Calculated properties

InGaZnO4 (amorphous), O atom (bonded to 3 Ga; 3.55 Å from the defect) at interstitial H (charge +1; as a hydroxyl; nearest metals Ga at 2.4 Å, Zn at 2.5 Å, In at 2.7 Å, Ga at 2.8 Å and In at 3.1 Å) | LAK on r2SCAN geometries (remark: such values missed their lab check; a learned potential made the glass) | ¹⁷O quadrupolar coupling constant C_Q 5.39 MHz